{"compound": "ScCo2B4", "space_group": "Immm", "method": "r2SCAN meta-GGA", "average volume per atom [Å³ per atom]": 8.7}
{"compound": "CaY5Rh6", "space_group": "Immm", "method": "r2SCAN meta-GGA", "interband imaginary permittivity ε″ at 3 eV": 8.8, "interband imaginary permittivity ε″ at 5 eV": 9.5}